DFT results

| Crystal | Symmetry | Case | Method | Remark | Result |
|---|---|---|---|---|---|
| RuNiGe2 | P21 | (100) surface, 14.3 Å film | DFT (r2SCAN) | - | mean density of states in a window of roughly ±0.2 eV centred on E_F 0.424 states/eV per atom |
| PdCuSn2 | Pnnm | (010) surface, 3.5 Å film | DFT (PBEsol) | doubtful | mean density of states in a window of roughly ±0.2 eV centred on E_F 0.456 states/eV per atom |
| L10 FeNi | P4/mmm | (110)-oriented surface, 7.0 Å thick film | RPBE | - | mean density of states in a window of roughly ±0.2 eV centred on E_F 1.007 states/eV per atom; spin polarisation near the Fermi level -67.84 %; max. atomic spin moment m_s 2.985 μB |
| CSiTi2 | Pmn2_1 | - | r2SCAN+rVV10 | - | mean density of states in a window of roughly ±0.2 eV centred on E_F 0.365 states/eV per atom |
| AlCu | R-3m | (11-20)-oriented surface, 8.3 Å thick film | DFT-LDA | doubtful | mean density of states in a window of roughly ±0.2 eV centred on E_F 0.460 states/eV per atom |
| CN2Ta3 | Ama2 | (010)-oriented surface, 4.5 Å thick film | DFT (PBEsol) | - | mean density of states in a window of roughly ±0.2 eV centred on E_F 0.890 states/eV per atom |
| VMoGe4 | P21/m | (010) surface, 5.2 Å film | DFT (r2SCAN) | - | mean density of states in a window of roughly ±0.2 eV centred on E_F 0.901 states/eV per atom |
| Cu2HgZn | Pmmm | (110)-oriented surface, 8.6 Å thick film | PW91 | - | mean density of states in a window of roughly ±0.2 eV centred on E_F 0.334 states/eV per atom |
| Ag | C2/m | (100)-oriented surface, 8.8 Å thick film | SCC-DFTB (tight binding) | - | mean density of states in a window of roughly ±0.2 eV centred on E_F 0.375 states/eV per atom |
| Ag3In | - | (111) film, approximately 10 Å thick | DFT-LDA | - | mean density of states in a window of roughly ±0.2 eV centred on E_F 0.420 states/eV per atom |
| B2 AuLu | Pm-3m | - | DFT (r2SCAN) | - | mean density of states in a window of roughly ±0.2 eV centred on E_F 0.459 states/eV per atom; mean Fermi velocity ⟨v_F⟩ 7.843 10⁵ m/s |
| Al | Fm-3m | (111)-oriented surface, 13.8 Å thick film | rSCAN | - | mean density of states in a window of roughly ±0.2 eV centred on E_F 0.418 states/eV per atom |
| B4Fe2Mo | - | (001) film, thickness ~12 Å, Co replacing the outermost Fe atoms | DFT (PBEsol) | - | mean density of states in a window of roughly ±0.2 eV centred on E_F 0.562 states/eV per atom; spin polarisation near the Fermi level -19.60 %; max. atomic spin moment m_s 0.739 μB |
| ReWS4 | Pm | - | DFT (PBE) | - | mean density of states in a window of roughly ±0.2 eV centred on E_F 0.440 states/eV per atom |
| Ta2TiW3 | P2/m | (100)-oriented surface, 11.2 Å thick film | DFT (PBEsol) | - | mean density of states in a window of roughly ±0.2 eV centred on E_F 1.172 states/eV per atom |
| theta-NTa | P-6m2 | (11-20)-oriented surface, 8.8 Å thick film | DFT (PBEsol) | - | mean density of states in a window of roughly ±0.2 eV centred on E_F 0.503 states/eV per atom |
| AgCa | - | (001) film, thickness ~14 Å, Ga replacing the outermost Ag atoms | PBEsol+D3(BJ) | - | mean density of states in a window of roughly ±0.2 eV centred on E_F 0.636 states/eV per atom |
| HfSi6Ta2 | - | (001) film, ~13 Å thick ({0001} of the parent hexagonal lattice), outermost Si replaced by Sn | DFT (PBEsol) | doubtful | mean density of states in a window of roughly ±0.2 eV centred on E_F 0.448 states/eV per atom |
| Co3Fe | Pm-3m | - | LDA (VWN) | - | mean density of states in a window of roughly ±0.2 eV centred on E_F 1.298 states/eV per atom; mean Fermi velocity ⟨v_F⟩ 2.639 10⁵ m/s; spin polarisation near the Fermi level -38.85 %; max. atomic spin moment m_s 2.424 μB |
| delta-NTi | - | (110)-oriented surface, 10.5 Å thick film | DFT (PBE) | - | mean density of states in a window of roughly ±0.2 eV centred on E_F 0.471 states/eV per atom |
| NbSeTe | P63mc | sheet, 2 layers | DFT (PBE) | - | mean density of states in a window of roughly ±0.2 eV centred on E_F 1.020 states/eV per atom |
| C49 Si2Ti | - | (001)-oriented surface, 8.9 Å thick film | DFT (PBEsol) | - | mean density of states in a window of roughly ±0.2 eV centred on E_F 0.347 states/eV per atom |
| P2W | C2/m | - | PW91 | - | mean density of states in a window of roughly ±0.2 eV centred on E_F 0.269 states/eV per atom |
| 1T-NbS2 | - | sheet, layer count 2 | LDA (VWN) | - | mean density of states in a window of roughly ±0.2 eV centred on E_F 0.583 states/eV per atom |
| C54 Ge2Ti | Fddd | - | DFT (PBEsol) | - | mean density of states in a window of roughly ±0.2 eV centred on E_F 0.345 states/eV per atom |
| TiGeSi | P21/c | (010) surface, 9.8 Å film | DFT (PBE) | - | mean density of states in a window of roughly ±0.2 eV centred on E_F 0.606 states/eV per atom |
| Al2Cu | P-3m1 | (0001)-oriented surface, 18.7 Å thick film | DFT (r2SCAN) | - | mean density of states in a window of roughly ±0.2 eV centred on E_F 0.377 states/eV per atom |
| Hf2NP | R-3m | - | DFT (PBE) | - | mean density of states in a window of roughly ±0.2 eV centred on E_F 0.223 states/eV per atom; mean Fermi velocity ⟨v_F⟩ 4.436 10⁵ m/s |
| Al6Cu2Ru | P-3m1 | (10-10)-oriented surface, 14.1 Å thick film | DFT (r2SCAN) | - | mean density of states in a window of roughly ±0.2 eV centred on E_F 0.439 states/eV per atom |
| PtSSe | P3m1 | - | DFT (PBEsol) | doubtful | mean density of states in a window of roughly ±0.2 eV centred on E_F 0.151 states/eV per atom |
| fcc Cu | - | - | DFT-LDA | - | mean density of states in a window of roughly ±0.2 eV centred on E_F 0.284 states/eV per atom; mean Fermi velocity ⟨v_F⟩ 11.76 10⁵ m/s |
| Bi2In2Ni3 | C2/m | - | DFT (r2SCAN) | - | mean density of states in a window of roughly ±0.2 eV centred on E_F 0.494 states/eV per atom |